DFT results

We ran DFT-PBEsol on the band of the antisymmetric N-H stretch of NH2 bonded to Si (the higher in wavenumber of 2 such; one mode per cell) at the reacting site before the step N-H* + SiMe3(NMe2) → N-SiMe3* + HNMe2 on amorphous Si$_{3}$N$_{4}$ surface carrying 4.3 × 10¹⁴ NH$_{2}$/cm² and 4.3 × 10¹⁴ NH/cm² (1.2 nm² cell) (remark: not checked against measurements; one small patch, and a learned potential made the glass; rough, from few k-points) and found that its infrared intensity (per cell, summed over both in-plane directions) is 73 km/mol.
We ran DFT-PBEsol on the band of the C-H stretch of CH bonded to two C and Ru (5 modes per cell) at the reacting site before the step O-Ru(C5H5)(CO)2* + H2O → O-Ru(OH)(CO)2* + CpH (earlier: RuCpEt(CO)2 binds at O-H and loses Et as C2H6) on α-cristobalite SiO$_{2}$(101) slab bearing 4.9 single silanols (≡Si-OH) per square nanometer of surface (1.6 nm² cell) (remark: not checked against measurements) and found that its infrared intensity (per cell, field normal to the surface) is 10 km/mol.
We ran DFT-PBEsol on the band of the wag of GeH2 bonded to two Ge (one mode per cell) at the reacting site after the step Ge2H6(g) → Ge2H5* + H* (at the two atoms of one dimer (bare Si and bare Ge)) on adsorbate-free Si(001)-(2x1) (2.4 nm² cell) (remark: not checked against measurements; the product may have lower forms; rough, from few k-points) and found that its infrared intensity (per cell, summed over both in-plane directions) is 550 km/mol.